First-principles data

formula & symmetry & case & method & remark & result \\
\hline
low-density amorphous structure of InGaZnO$_4$ at 5.53 grams per cubic centimetre & - & Zn atom (bonded to 4 O at 1.94 to 1.98 Å), quenched, defect-free, sample ID 6 & LAK on r²SCAN geometries & such values missed their lab check; a learned potential made the glass & nuclear quadrupole coupling constant C_Q of ⁶⁷Zn -7.7 MHz \\
AlCl₂I adsorbed on the Al/Ir-terminated IrAl(110) surface & - & - & r²SCAN+rVV10//rev-vdW-DF2 & the same calculation in rev-vdW-DF2 missed its lab check & adsorption energy (negative values indicate binding) -3.03 eV; energy of formation from Al(s), HCl(g), HI(g) and H$_2$(g) -6.05 eV \\
In-Zn-O in the amorphous phase (In:Zn at. ratio 1:1) & - & O atom (neighbours In at 2.14 Å (which has 6 O), In at 2.16 Å (6 O), In at 2.17 Å (6 O); 3.02 Å from the defect) at interstitial H (charge -1; as H on metal; nearest metals Zn at 1.7 Å, In at 1.8 Å, In at 3.1 Å, Zn at 3.1 Å and In at 3.3 Å) & r²SCAN ΔSCF & not checked against measurements; a learned potential made the glass; usually not the lowest form at this charge; includes a lasting rearrangement of the glass; without the cell's charged background, about 0.2 eV higher per unit of positive charge & oxygen 1s core-level binding energy minus its mean value in the film without defects -0.83 eV \\
amorphous oxide with a metal composition of In:Ga:Zn = 1:3:2 & - & O atom (bonded to 2 Ga and 1 Zn at 1.86 to 2.04 Å), quenched, defect-free, sample ID 4 & LAK on r²SCAN geometries & such values missed their lab check; a learned potential made the glass & nuclear quadrupole coupling constant C_Q of ¹⁷O -5.88 MHz \\
a-SiO$_2$ slab with 4.1 surface OH per nm² & - & reaction O-H* + Hf(OtBu)4 → O-Hf(OtBu)3* + tBuOH (Hf(OtBu)4 = tetrakis(tert-butoxo)hafnium) at a full inhibitor layer of (dimethylamino)trimethylsilane (bound by SiMe3(NMe2) + H* → SiC3H9* + C2H7N; 2.8 per nm²), in-plane cell area 1.45 nm², pressure of the gas 10 Pa & transition-state theory on ωB97M-V//r²SCAN+rVV10 & not checked against measurements; from a constrained structure, not a true saddle; one patch of a glass that a learned potential made; the slab has a lower form; with estimated vibrations & Arrhenius activation energy of the reaction from the adsorbed state at 250 °C 1.82 eV; log10 of the forward rate constant from the adsorbed state (s⁻¹) at 250 °C -8.8; log10 γ (γ = reaction probability per collision) at 250 °C -21.7 \\
monoclinic HfO$_2$ & P2$_1$/c, no. 14 & F$_\text{O}$–V$_\text{O}$ center, 4-fold Hf-coordinated O site (mean distance 2.20 Å) and 3-fold Hf-coordinated O site (mean distance 2.08 Å), total magnetic moment 1 μB for q = 0 and 0 μB for q = -1 & r2SCAN & such values missed their lab check & Franck–Condon relaxation energy in charge state 0 after a vertical transition from charge state -1 0.61 eV; Huang–Rhys S of the final charge state 0 after a vertical transition at the geometry of charge state -1 15; 1D effective phonon energy ħΩ, charge 0, 0/-1 CCD 27 meV; Franck–Condon relaxation energy in charge state -1 after a vertical transition from charge state 0 0.48 eV; Huang–Rhys S of the final charge state -1 after a vertical transition at the geometry of charge state 0 11; 1D effective phonon energy ħΩ, charge -1, 0/-1 CCD 25 meV \\
gaseous Sn(NH2)⁻ & - & triplet, anion of: amidotin & PBE0-D3(BJ)//ωB97X-D3(BJ) & the singlet is spin-contaminated, so the true gap is probably about twice this & singlet–triplet electronic energy gap (E$_S$ − E$_T$) 0.19 eV \\
NbSi$_2$(10-12)-Si surface carrying an atomic Nb adlayer & - & surface cell area 1.53 nm² & r²SCAN+rVV10//rev-vdW-DF2 & not checked against measurements & mean formation energy per adsorbate under Nb-rich conditions (μ_Nb of the bulk solid) at 0.7 nm⁻² 0.20 eV \\
Tm-doped polar orthorhombic Hf$_{0.5}$Zr$_{0.5}$O$_2$ (Pca2₁) with Tm on 18.8% of cation sites and charge-compensating vacancies on 4.69% of O sites & - & relaxed lattice parameters and positions (zero stress), one Hf$_{13}$Zr$_{13}$Tm$_6$O$_{61}$ SQS, no configurational averaging & PBEsol & not checked against measurements; the polar phase is strongly distorted & average high-frequency dielectric constant ε$_∞$ 5.07 \\
Si(Hf) substitutional point defect at the 180° domain wall with (010) wall plane in FE orthorhombic Pca2_1 HfO$_2$ & - & tetragonal order retained and polar layers in registry across the DW, defect charge 0, site (0, 0, 0) of the nonpolar reference cell, 1 defect/53 Å² of DW & r²SCAN on r²SCAN+rVV10 geometries & not checked against measurements & absolute value of the defect energy difference between the two domains 0.000 eV \\
otherwise adsorbate-free Si(001)-(2×1) & - & reaction Si2H5* → SiH(SiH3)* + H* (decomposition of an adsorbed fragment; the group's H moves to a surface Si atom that is two bonds from its site, and its Si atom bonds to a surface Si atom that is two bonds from its site) at the two atoms of one dimer (Si-Si2H5 and Si-H), 2.36 nm² surface cell & RPBE//r²SCAN+rVV10 & not checked against measurements; a bare dimer is flat rather than buckled in some state; other bonds change too & E$_{rxn}$ -0.48 eV \\
polar orthorhombic (Pca21) Hf0.5Zr0.5O2 with Mg on 3.12% of the cation sites and compensating vacancies on 1.56% of the O sites & - & (001) film at 0% biaxial strain, one quasi-random Zr16Hf15MgO63 cell & HSE06 on r²SCAN+rVV10 geometries & not checked against measurements & calculated band-gap energy (counting any defect levels) 5.26 eV \\